| crystal | system | theory | remark | result |
|---|---|---|---|---|
| amorphous SiO2 with 1.4 × 10¹⁴ free OH groups/cm² | etch step (*O)3Si(OH) + HF(g) + NH3(g) → (*O)3SiF + H2O(g) + NH3(g) (HF replacing OH, with NH3 as the proton's relay), initial coordination shell of the reacting Si: 4 O at 1.62, 1.63, 1.65 and 1.66 Å, scissile bond 1.62 Å, supercell area 1.45 nm² | r2SCAN+rVV10 | one patch of a glass that a learned potential made; one site of one small amorphous model; the surface is metastable, as it has a lower form | highest occupied level of the slab (before the step, relative to vacuum) -8.00 eV; lowest unoccupied level of the slab (before the step, relative to vacuum) -2.22 eV; highest occupied level of the slab (after the step, with any gaseous product gone, relative to vacuum) -8.06 eV; lowest unoccupied level of the slab (after the step, with any gaseous product gone, relative to vacuum) -2.29 eV |
| β-Si3N4(0001) with NH2 at 6.0 × 10¹⁴ cm⁻² and NH at 6.0 × 10¹⁴ cm⁻² | reaction Ta-N-H* + AlCl3 → Ta-N-AlCl2* + HCl (next cycle's ligand exchange; following N-H* + TaCl5 → N-TaCl4* + HCl and then N-TaCl4* + NH3 → N-TaCl3(NH2)* + HCl and then N-TaCl3(NH2)* + NH3 → N-TaCl2(NH2)2* + HCl and then N-TaCl2(NH2)2* + NH3 → N-TaCl(NH2)3* + HCl and then N-TaCl(NH2)3* + NH3 → N-Ta(NH2)4* + HCl; the grafted Ta is bonded to one NH of the surface), 1.50 nm² supercell | r2SCAN+rVV10 | - | highest occupied level of the slab (before the step, relative to vacuum) -4.36 eV; lowest unoccupied level of the slab (before the step, relative to vacuum) -0.98 eV; highest occupied level of the slab (after the step, with any gaseous product gone, relative to vacuum) -4.93 eV; lowest unoccupied level of the slab (after the step, with any gaseous product gone, relative to vacuum) -1.77 eV |
| bare AlN(10-10) | etch step *NH2 + *NH → *N + NH3(g) (NH3 forming from NH2 and a neighbouring NH; once the site has reacted with 3 HBr), 0.93 nm² cell | r2SCAN+rVV10 | the initial surface may have a lower form | highest occupied level of the slab (before the step, relative to vacuum) -6.74 eV; lowest unoccupied level of the slab (before the step, relative to vacuum) -3.67 eV |